S<sub>7</sub>SeW<sub>4</sub> in P3m1, I at the S position (site 1 of 7), substitution level 1/28
functional: PBE
theoretical max. energy gap near E<sub>F</sub>: 0.217 eV
theoretical HOMO-LUMO gap: 0.000 eV